{"formula": "freestanding ZrO2 membrane with (111) faces and 5 cation layers, derived from the polar oIII polymorph (Pca2_1)", "case": "polar axis along c, 1 H2O adsorbed on each surface per 46 Å² cell", "xc": "r2SCAN+rVV10", "remark": "not checked against measurements; it may have no barrier to the lower form; sensitive to the arrangement of H; only metastable; the k-mesh can miss a band edge", "ionization energy at the positive polar face [eV]": 5.69, "ionisation potential at the negatively polarised face [eV]": 7.24, "electron affinity of the positive polar surface [eV]": 2.36, "electron affinity (negative polarization face) [eV]": 3.91, "calculated E_gap (counting any surface states) [eV]": 3.33}
{"formula": "wurtzite-type AlN with boron substituted on 4.17% of the cation sites", "case": "(0001)-oriented film at +3% epitaxial strain, biaxial, one Al46B2N48 special quasirandom structure, uniform switching through the hexagonal layered (h-BN-type) phase", "xc": "HSE06 on r2SCAN+rVV10 geometries", "remark": "not checked against measurements", "polarization switching barrier [meV per formula unit]": 231.8}
{"formula": "Si", "case": "titanium on a lattice site", "xc": "r2SCAN", "remark": "may be far off, from a poor partition", "Bader charge on Ti for defect charge state q = 0 [e]": 1.28}
{"formula": "gas-phase dissociative ionization e⁻ + GeCl2(PMe3) → GeCl(PMe3) + Cl⁺ + 2 e⁻", "xc": "r2SCAN-D4//ωB97X-D3(BJ)", "remark": "not checked against measurements", "Eth (thermochemical, 0 K) [eV]": 16.98}
{"formula": "wurtzite-type GaN with scandium substituted on 33.3% of the cation sites", "case": "single-domain (0001) epitaxial film, +2% biaxial strain, alloy modeled by one Ga32Sc16N48 SQS", "xc": "PBEsol", "remark": "not checked against measurements", "e33 [C m⁻²]": 2.47, "e31 [C m⁻²]": -0.45, "e15 [C m⁻²]": -0.15, "e31,f [C m⁻²]": -2.02}
{"formula": "Si(001)/nitrided SiO2/HfO2 stack", "case": "Si atom (bonded to 4 Si at 2.31 to 2.47 Å; 0.0 Å from the defect's centre; 0.5 Å into the Si from the Si/SiO2 interface at the channel's upper face) at a Si dangling bond (backed by three Si) (charge -1; 0.5 Å into the Si from the Si/SiO2 interface at the channel's upper face) in a stack", "xc": "r2SCAN ΔSCF on HSE06 geometries", "remark": "atoms' shifts narrowly missed their lab check; one small model of the interface; the frozen core made Si's shifts 12% too large in test molecules", "Si 2p chemical shift relative to the same atom in the absence of the defect [eV]": -0.64}
{"formula": "clean (001) surface of C54-type TiSi2", "case": "reaction HfCl4 → HfCl3* + Cl* at a full inhibitor layer of bis(dimethylamino)dimethylsilane (bound by SiMe2(NMe2)2 → SiC4H12N* + C2H6N*; 1.3 per nm²), surface cell area 1.57 nm²", "xc": "rev-vdW-DF2//r2SCAN+rVV10", "remark": "not checked against measurements; from a constrained structure, not a true saddle; other bonds change too; the slab has a lower form; the top may be a constrained point on the way into the layer", "transition-state level, with the zero of energy at the separated reactants [eV]": -0.16, "change in transition-state energy on inhibition, inhibited minus uninhibited, most favourable site on each surface [eV]": 3.06}
{"formula": "gaseous InCpMe2⁻", "case": "doublet, rearranged, anion of: (cyclopentadienyl)dimethylindium", "xc": "ωB97X-D3(BJ)", "zero-point energy EZP [eV]": 4.130}